DFT results

Ba2PtB10 in Pbam, temperature: 300, bands: hse06, doping: 20 | Boltzmann transport at a constant relaxation time (r2SCAN's bands fitted to HSE06's, with spin-orbit coupling) | Seebeck coefficient with 10²⁰ holes per cm³ at 300 K from the bands alone: 151 μV/K | conductivity mass with 10²⁰ holes per cm³ at 300 K: 0.38 mₑ | complexity factor with 10²⁰ holes per cm³ at 300 K: 6.6 | peak power factor with holes at 300 K for 10 fs: 17.8 μW/(cm K²) | peak power factor with holes at 300 K for 10 fs along the best axis: 32.4 μW/(cm K²) | ratio of the best axis's peak power factor with holes at 300 K to the worst axis's at that doping: 3.1